First-principles data

## the reaction AlH2(N(CH3)2)* → AlH2* + N(CH3)2* on Al/Ni-terminated NiAl(110)
rev-vdW-DF2 results
stretched Al-N bond length in the TS geometry (bond breaking): 2.88 angstrom
TS imaginary mode frequency with a frozen slab (absolute value): 124 cm-1
net QTAIM charge on the adsorbate in the transition state: -0.09 e
zero-point vibrational energy correction to the forward reaction barrier: -0.04 eV